Simulation summary

With r2SCAN+rVV10, we obtain for monolayer MoSSe (Se side down) on Sb(01-12) a sheet-to-surface distance of 3.461 angstrom.

Calculations on Sb(0001) on top of Li2O(111) with r2SCAN+rVV10 yield a separation between the metal and substrate slabs of 2.88 angstrom.

With r2SCAN+rVV10, we obtain for the 2D heterostructure MoO3/ZrSSe (remark: unreliable, as it has next to no gap) a separation between the two sheets of 2.864 angstrom and an interfacial dipole shift of 0.592 eV.

Calculations on Sn(100) on top of SnO(001) with r2SCAN+rVV10 yield a separation between the metal and substrate slabs of 3.25 angstrom.

With r2SCAN+rVV10, we obtain for La(111) on top of Zr-terminated ZrB2(0001) a separation between the metal and substrate slabs of 3.05 angstrom.

With r2SCAN+rVV10, we obtain for Cd(0001) on top of LiTaO3(11−20) a separation between the metal and substrate slabs of 2.24 angstrom.

With r2SCAN+rVV10, we obtain for Bi(0001) on top of Li2SiO3(100) a separation between the metal and substrate slabs of 2.94 angstrom.

Calculations on Pb(111) on TiN(001) (rock salt structure) with r2SCAN+rVV10 yield a separation between the metal and substrate slabs of 3.03 angstrom.

With r2SCAN+rVV10, we obtain for Bi(0001) on top of PbO(001) a separation between the metal and substrate slabs of 3.03 angstrom.

Calculations on Au(001) on top of α-cristobalite-structured SiO2(111) with r2SCAN+rVV10 yield a separation between the metal and substrate slabs of 2.81 angstrom.

Calculations on Ni(111) on top of LaScO3(010) with r2SCAN+rVV10 yield a separation between the metal and substrate slabs of 1.54 angstrom.

With r2SCAN+rVV10, we obtain for Bi(0001) on BiOCl(001) (matlockite structure) a separation between the metal and substrate slabs of 2.91 angstrom.

Calculations on Pb(111) on top of LaOBr(001) with r2SCAN+rVV10 yield a separation between the metal and substrate slabs of 3.58 angstrom.

Calculations on monolayer Sb2Te3 on Sb(01-12) with r2SCAN+rVV10 yield a sheet-to-surface distance of 3.347 angstrom.

With r2SCAN+rVV10, we obtain for AgMg(110) on top of KCl(001) a separation between the metal and substrate slabs of 3.13 angstrom.

With r2SCAN+rVV10, we obtain for Bi(0001) on top of CaO(001) a separation between the metal and substrate slabs of 3.19 angstrom.

Calculations on the 2D heterostructure Bi2Te2S/MoO3 with r2SCAN+rVV10 (remark: unreliable, as it has next to no gap) yield a separation between the two sheets of 2.968 angstrom.

With r2SCAN+rVV10, we obtain for Al(001) on top of NaCl(001) a separation between the metal and substrate slabs of 3.51 angstrom.

Calculations on Au(001) on top of KBr(001) with r2SCAN+rVV10 yield a separation between the metal and substrate slabs of 3.01 angstrom.

With r2SCAN+rVV10, we obtain for Au(001) on LaScO3(010) (orthorhombic perovskite structure) a separation between the metal and substrate slabs of 2.22 angstrom.

Calculations on Mo(110) on K-ended KMgF3(001) (cubic perovskite structure) with r2SCAN+rVV10 yield a separation between the metal and substrate slabs of 3.25 angstrom.

With r2SCAN+rVV10, we obtain for Tl(0001) on top of YF3(010) a separation between the metal and substrate slabs of 2.81 angstrom.

Calculations on In(101) on top of KBr(001) with r2SCAN+rVV10 yield a separation between the metal and substrate slabs of 3.48 angstrom.

With r2SCAN+rVV10, we obtain for La(111) on top of KBr(001) a separation between the metal and substrate slabs of 3.50 angstrom.

Calculations on monolayer GeSe on Os(10-10) with r2SCAN+rVV10 (remark: the sheet didn't stay whole) yield a sheet-to-surface distance of 1.846 angstrom.

With r2SCAN+rVV10, we obtain for the ML ZrNCl/Bi(01-12) interface a sheet-to-surface distance of 3.438 angstrom and a vacuum-level shift ΔE_vac upon sheet adsorption of 0.698 eV.